First-principles data

When a (103)-oriented surface of LaPd2Sb2 (space group P4/nmm, No. 129) is calculated with r²SCAN, the surface energy γ is 0.83 J/m².
When a (11-23)-oriented surface of BaGa2I6 (space group R3, No. 146) is calculated with r2SCAN+rVV10 (remark: perhaps lowered by a distortion), the surface energy γ is 0.21 J/m².
We ran r2SCAN+rVV10 on a (112)-oriented surface of (XeF2)8(PF5)(IF5)7 (space group I4, No. 79) and found that its surface energy γ is 0.17 J/m².
We ran r²SCAN on a (105)-oriented surface of La2GeS (space group I4_1/amd, No. 141) and found that its surface energy γ is 0.86 J/m².
We ran r²SCAN on a (101)-oriented surface of CuPdS2 (space group C2/m, No. 12) and found that its surface energy γ is 0.31 J/m².
When a (11-20)-oriented surface of Cu5Ge (space group R32, No. 155) is calculated with r2SCAN+rVV10, the surface energy γ is 1.47 J/m².
In experiments on Be (hcp, P63/mmc), the mean surface energy is 1 J/m². We ran r²SCAN on a (0001)-oriented surface of Be (space group P6_3/mmc, No. 194) and found that its surface energy γ is 1.80 J/m².
When the (100) surface of olivine-type Cd2GeO4 (space group Pnma) is calculated with r²SCAN, the surface energy γ is 0.82 J/m².
When the (02-21) surface of K2Si (space group R-3m) is calculated with r2SCAN+rVV10, the surface energy γ is 0.28 J/m².
We ran r2SCAN+U on the (-111) surface of Mg4Mn5Te3O18 (space group P-1) (remark: may be polar) and found that its surface energy γ is 1.10 J/m².
When a (001)-oriented surface of CaTi2F10 (space group C2/m, No. 12) is calculated with r²SCAN, the surface energy γ is 0.18 J/m².
We ran r2SCAN+rVV10 on a (213)-oriented surface of tetragonal CsPb2Cl5 and found that its surface energy γ is 0.31 J/m².
We ran r²SCAN on the (010) surface of Ca4Zr3O10 (space group Pbca) and found that its surface energy γ is 1.28 J/m².
When the (11-1) surface of Ca16RuSi7O32 (space group P1) is calculated with r²SCAN, the surface energy γ is 1.08 J/m².
When a (001)-oriented surface of Co3B (space group Pnma, No. 62) is calculated with r²SCAN, the surface energy γ is 2.65 J/m².
When the (211) surface of LiB6 (space group Pm-3m) is calculated with r²SCAN, the surface energy γ is 1.45 J/m².
We ran r2SCAN+rVV10 on a (113)-oriented surface of SrAg2Bi2 (space group P4/nmm, No. 129) and found that its surface energy γ is 0.67 J/m².
When a (10-11)-oriented surface of Ru4Ir3 (space group R-3m, No. 166) is calculated with r²SCAN, the surface energy γ is 2.97 J/m².
We ran r²SCAN on a (01-11)-oriented surface of ordered Cd0.2Zn0.8S (space group P3m1, No. 156) (remark: may be polar) and found that its surface energy γ is 0.56 J/m².
When a (011)-oriented surface of Ga2GeO5 (space group Cmcm, No. 63) is calculated with r²SCAN, the surface energy γ is 1.14 J/m².
When a (10-1)-oriented surface of Ca2Zn2P3 (space group C2/m, No. 12) is calculated with r²SCAN, the surface energy γ is 0.67 J/m².
We ran RPBE on the (201) surface of Ni5B2 (space group C2/c) (no spin) and found that its surface energy γ is 2.14 J/m².
When a (221)-oriented surface of CeB4 (space group P4/mbm, No. 127) is calculated with r2SCAN+rVV10, the surface energy γ is 2.22 J/m².
When a (110)-oriented surface of ThGe2 (space group Cmmm, No. 65) is calculated with r2SCAN+rVV10, the surface energy γ is 1.21 J/m².